[PBE] C1 Ge1 Si2 (P3m1, #156) (remark: without LO-TO splitting): highest-frequency Γ mode without LO–TO splitting = 696 cm⁻¹